Simulation summary

mBEEF run on ScZrTe [P4/nmm], (001) surface, 7.9 Å film finished: computed VBM–CBM gap = 0.00 eV
PBEsol run on Ag4In [R-3m], (10-11) surface, 5.1 Å film finished: mean density of states in a window of roughly ±0.2 eV centred on EF = 0.299 states/eV per atom